DFT results

Compound; Case; Theory; Remark; Result
free pair of neutral helium and cobalt atoms; lowest electronic state found, classical scattering, repulsive part of the potential, Co projectile on a stationary He target, lab-frame energy; scalar-relativistic r2SCAN; not checked against measurements; "−(1/N)(dE/dx)_n at E = 1572 eV 210 eV Å²; −(1/N)(dE/dx)_n at E = 4717 eV 309 eV Å²; −(1/N)(dE/dx)_n at E = 15724 eV 415 eV Å²; −(1/N)(dE/dx)_n at E = 47171 eV 437 eV Å²"
an isolated pair of neutral Sr and Cd atoms; lowest electronic state found, classical scattering by the repulsive part of the potential, Cd striking Sr at rest, by laboratory energy; scalar-relativistic r2SCAN; not checked against measurements; "−(1/N)(dE/dx)_n at E = 228 eV 567 eV Å²; −(1/N)(dE/dx)_n at E = 685 eV 1060 eV Å²; −(1/N)(dE/dx)_n at E = 2283 eV 2010 eV Å²; −(1/N)(dE/dx)_n at E = 6849 eV 3170 eV Å²"
free pair of neutral tellurium and osmium atoms; lowest electronic state found, classical scattering, repulsive part of the potential, Os projectile on a stationary Te target, lab-frame energy; scalar-relativistic r2SCAN; not checked against measurements; "−(1/N)(dE/dx)_n at E = 249 eV 681 eV Å²; −(1/N)(dE/dx)_n at E = 747 eV 1350 eV Å²; −(1/N)(dE/dx)_n at E = 2491 eV 2590 eV Å²; −(1/N)(dE/dx)_n at E = 7472 eV 4370 eV Å²"
free pair of neutral sodium and xenon atoms; lowest electronic state found, classical scattering, repulsive part of the potential, Xe projectile on a stationary Na target, lab-frame energy; scalar-relativistic r2SCAN; not checked against measurements; "−(1/N)(dE/dx)_n at E = 671 eV 665 eV Å²; −(1/N)(dE/dx)_n at E = 2013 eV 1160 eV Å²; −(1/N)(dE/dx)_n at E = 6711 eV 1920 eV Å²"
an isolated pair of neutral O and Mg atoms; lowest electronic state found, classical scattering by the repulsive part of the potential, Mg striking O at rest, by laboratory energy; scalar-relativistic r2SCAN; not checked against measurements; "−(1/N)(dE/dx)_n at E = 252 eV 224 eV Å²; −(1/N)(dE/dx)_n at E = 756 eV 335 eV Å²; −(1/N)(dE/dx)_n at E = 2519 eV 484 eV Å²; −(1/N)(dE/dx)_n at E = 7557 eV 551 eV Å²"
free pair of neutral zirconium and niobium atoms; lowest electronic state found, classical scattering, repulsive part of the potential, Zr projectile on a stationary Nb target, lab-frame energy; scalar-relativistic r2SCAN; not checked against measurements; "−(1/N)(dE/dx)_n at E = 198 eV 455 eV Å²; −(1/N)(dE/dx)_n at E = 595 eV 902 eV Å²; −(1/N)(dE/dx)_n at E = 1982 eV 1680 eV Å²; −(1/N)(dE/dx)_n at E = 5946 eV 2610 eV Å²"
free pair of neutral lanthanum and mercury atoms; lowest electronic state found, classical scattering, repulsive part of the potential, Hg projectile on a stationary La target, lab-frame energy; scalar-relativistic r2SCAN; not checked against measurements; "−(1/N)(dE/dx)_n at E = 244 eV 707 eV Å²; −(1/N)(dE/dx)_n at E = 733 eV 1390 eV Å²; −(1/N)(dE/dx)_n at E = 2444 eV 2730 eV Å²; −(1/N)(dE/dx)_n at E = 7332 eV 4620 eV Å²"
free pair of neutral boron and thallium atoms; lowest electronic state found, classical scattering, repulsive part of the potential, B projectile on a stationary Tl target, lab-frame energy; scalar-relativistic r2SCAN; not checked against measurements; "−(1/N)(dE/dx)_n at E = 105 eV 28.3 eV Å²; −(1/N)(dE/dx)_n at E = 316 eV 49.1 eV Å²; −(1/N)(dE/dx)_n at E = 1053 eV 79.1 eV Å²; −(1/N)(dE/dx)_n at E = 3159 eV 107 eV Å²"
free pair of neutral vanadium and nickel atoms; lowest electronic state found, classical scattering, repulsive part of the potential, Ni projectile on a stationary V target, lab-frame energy; scalar-relativistic r2SCAN; not checked against measurements; "−(1/N)(dE/dx)_n at E = 215 eV 320 eV Å²; −(1/N)(dE/dx)_n at E = 646 eV 599 eV Å²; −(1/N)(dE/dx)_n at E = 2152 eV 1090 eV Å²; −(1/N)(dE/dx)_n at E = 6457 eV 1710 eV Å²"
an isolated pair of neutral Se and Bi atoms; lowest electronic state found, classical scattering by the repulsive part of the potential, Se striking Bi at rest, by laboratory energy; scalar-relativistic r2SCAN; not checked against measurements; "−(1/N)(dE/dx)_n at E = 138 eV 291 eV Å²; −(1/N)(dE/dx)_n at E = 413 eV 560 eV Å²; −(1/N)(dE/dx)_n at E = 1378 eV 1060 eV Å²; −(1/N)(dE/dx)_n at E = 4134 eV 1740 eV Å²"
isolated Xe⁰–Xe⁰ atom pair; lowest electronic state found, classical scattering by the repulsive part of the potential, Xe striking Xe at rest, by laboratory energy; scalar-relativistic r2SCAN; this method missed its lab check on noble gases' repulsion below 80 eV; "−(1/N)(dE/dx)_n at E = 200 eV 706 eV Å²; −(1/N)(dE/dx)_n at E = 600 eV 1250 eV Å²; −(1/N)(dE/dx)_n at E = 2000 eV 2220 eV Å²; −(1/N)(dE/dx)_n at E = 6000 eV 3470 eV Å²"
free pair of neutral molybdenum and mercury atoms; lowest electronic state found, classical scattering, repulsive part of the potential, Mo projectile on a stationary Hg target, lab-frame energy; scalar-relativistic r2SCAN; not checked against measurements; "−(1/N)(dE/dx)_n at E = 148 eV 356 eV Å²; −(1/N)(dE/dx)_n at E = 444 eV 683 eV Å²; −(1/N)(dE/dx)_n at E = 1478 eV 1330 eV Å²; −(1/N)(dE/dx)_n at E = 4435 eV 2220 eV Å²"